Ge(110):H (1 ML H on the top Ge atoms) after adsorption of 8.8 O per nm², reaction H2O(g) → O(surface) + H2(g), cell area 1.36 nm²; r2SCAN+rVV10 (remark: this method missed its lab check on metals); mean energy of reaction for building up this coverage from zero -0.26 eV